Calculated properties

La4Fe6O15 in Cm
functional: r²SCAN
volume per atom: 13.6 Å³ per atom

TiO(CO3) in Fdd2
functional: r²SCAN+rVV10
mass per unit volume: 3.04 g/cm3
ΔE vs. competing phases: 42 meV/atom
energy of cohesion: 6.34 eV per atom

tetragonal BaCuFeO5Y in P4mm, No. 99
functional: HSE06
calculated band gap Eg: 2.72 eV

orthorhombic Ag2HfO5V in Pbcn, No. 60
functional: r²SCAN+U
calculated minimum direct band gap: 2.00 eV

hexagonal Al3FeO6 in P-6m2, No. 187
functional: HSE06
calculated band gap Eg: 3.12 eV

(001)-oriented triclinic B7Br6Cl8Fe2N7NiV4 surface in P1, No. 1
functional: r²SCAN+rVV10
E_surf: 0.11 J/m²

tetragonal MnO6Ti2 in I4_1md, No. 109
functional: r²SCAN+U
magnetic moment per atom: 0.00 μB/atom

triclinic Ag5NOPSb in P1, No. 1
functional: r²SCAN+rVV10
volume per atom: 16.9 Å³ per atom